Ba3LaO4 in I4/mmm, (100) surface plane, 8.0 Å thick film by HSE06 → calculated VBM–CBM gap 0.00 eV
TiVC in I-42d, (110) surface, 7.3 Å film by r²SCAN → calculated VBM–CBM gap 0.00 eV